When Sr3O2Se (P-3m1) is calculated with SevenNet-0 (machine-learned potential), the heat of formation is -2.40 eV per atom.

We ran DFT-PBEsol on Sc2Ga2AlN5 (C2/m) and found that its heat of formation is -1.13 eV per atom.

We ran PBE+D3 on ordered Hg0.5Zn0.5Se (P3m1) and found that its heat of formation is -0.44 eV per atom.

We ran DFT-PBEsol on Sr2FeMoO6 (Fm-3m) and found that its heat of formation is -2.41 eV per atom.

When ordered Sn0.125Ge0.875 (Amm2) is calculated with PET-MAD-S 1.6 (machine-learned potential), the heat of formation is 0.03 eV per atom.

We ran rVV10 on GeTiCSn (R3m) and found that its heat of formation is 0.23 eV per atom.

We ran PBE+D3(BJ) on AuBiNF (P3m1) and found that its heat of formation is 0.13 eV per atom.

When Al4NPAs2 (R3m) is calculated with TPSS (remark: doubtful: it includes the strain energy of another functional's geometry), the heat of formation is -0.48 eV per atom.